## HgZnTe₂ (mercury zinc telluride) (R3m)
DFT-r2SCAN results
theoretical smallest direct gap: 0.366 eV

## In₄GaP₂As₃ (Imm2), biaxially strained by +3% in the (100) plane, cell otherwise fixed
DFT-PBE results
mean distance to the nearest neighbour: 2.629 Å
shortest distance from In to its first shell of neighbours: 2.626 Å
longest distance from In to its first shell of neighbours: 2.723 Å

## Sr₂SnZrS₂O₄ (I4/m)
HSE06@PBE results
theoretical band gap: 4.3 eV

## InGa₃Al₂N₆ (indium gallium aluminum nitride) (Cm), biaxial ε∥ = +3%, (001) plane
HSE06@PBE results
theoretical band gap: 3.0 eV

## PbZrO2Se (P4/mmm)
DFT-PBE results
hole mass (harmonic mean over directions): 0.174 m_e

## GeSiO₄ (F4̄3m)
DFT-PBE results
Poisson's ratio (Hill average): 0.355
longitudinal speed of sound in a polycrystal: 8.727 km/s
transverse speed of sound in a polycrystal: 4.140 km/s
elastic Debye temperature: 517.8 K

## Na₂BaNBr (P4/mmm)
SCAN results
density of states within about 0.2 eV of the Fermi level: 0.276 states/eV per atom

## ZnCdGa₄O₈ (zinc cadmium gallium oxide) (F4̄3m), biaxial ε∥ = -1.5%, (001) plane
DFT-PBEsol results
energy relative to the unstrained cell: 3.011 meV/atom
mean in-plane stress, positive in tension: -2.805 GPa

## Ag₂PbSiO₄ (Pmmm)
PBE+D3 results
remark: doubtful: it includes the strain energy of another functional's geometry
formation energy: -0.8 eV per atom

## intermetallic Y₃CuAg₂Mg₃ (Amm2)
PET-OMAD-S (machine-learned potential) results
formation energy: -0.1 eV per atom

## GaAlAsSb (R3m), biaxial ε∥ = +2%, (0001) plane
DFT-PBE results
volume: 28 Å³ per atom

## SnSi₅C₆ (P3m1), -4.5% strain applied along the [0001] axis
SevenNet-l3i5 (machine-learned potential) results
energy relative to the unstrained cell: 29.73 meV/atom
uniaxial stress, positive in tension: -18.68 GPa